Calculated properties

Within harmonic phonons (r2SCAN+U, with PBEsol+U's Born charges), K3FeO4 (Pnma) is found to have a lowest optical phonon at Γ (negative if imaginary) by r2SCAN+U of -92 cm⁻¹, a highest phonon at Γ without the LO shift by r2SCAN+U of 773 cm⁻¹, a lowest phonon among the waves that double the cell (negative if imaginary) by r2SCAN+U of -80 cm⁻¹, a most imaginary phonon (negative, or 0 if there is none) by r2SCAN+U of -92 cm⁻¹ and a top of the phonon spectrum by r2SCAN+U of 794 cm⁻¹.